{"formula": "intermetallic MoZn3", "sg": "I4/mmm, no. 139", "xc": "DFT-r2SCAN", "ΔH_f [eV per atom]": 0.2}
{"formula": "zinc manganese iron oxide Zn3MnFe8O16", "sg": "P-4m2, no. 115", "xc": "r²SCAN+U", "lowest optical phonon frequency at Γ [cm⁻¹]": 116}
{"formula": "manganese vanadium oxide Mn2VO5", "sg": "C2/c, no. 15", "xc": "r²SCAN with the gap of HSE06, with independent particles", "optical constant k of the film at 193 nm": 1.13, "real part of the film's complex refractive index at 193 nm": 2.01}
{"formula": "CaO5Si2", "sg": "P-1, no. 2", "xc": "Boltzmann equation in r²SCAN", "Wigner coherence term as a fraction of the total lattice thermal conductivity at 300 K (r2SCAN, Boltzmann transport) [%]": 10.90, "κ_ph anisotropy ratio (max/min, 300 K, r2SCAN-BTE)": 2.10, "minimum over directions of the r2SCAN lattice thermal conductivity (LTC) at 300 K [W m⁻¹ K⁻¹]": 4.20, "average phonon broadening relative to mode frequency at 300 K from the BTE with the r2SCAN functional [%]": 1.31, "direction-averaged lattice contribution to the thermal conductivity at 300 K from Boltzmann transport theory at the r2SCAN level [W m⁻¹ K⁻¹]": 6.72}